| Compound | Symmetry | Case | Theory | Remark | Ionisation energy [eV] |
|---|---|---|---|---|---|
| BiSbSeTe2 | Cm | (010) surface, 8.5 Å film | PBE | - | 5.06 |
| SnGe | R-3m | (11-20) surface, 4.3 Å film, hydrogen-capped | PBE | - | 4.86 |
| Bi₃SbSe₃Te₃ | - | neutral vacant Se site (next to 3 Bi) in a sheet, 20-atom supercell | RPBE | - | 4.84 |
| In₄TeSSe₂ | Cm | two-dimensional crystal, 2L | HSE06@PBE | doubtful | 6.13 |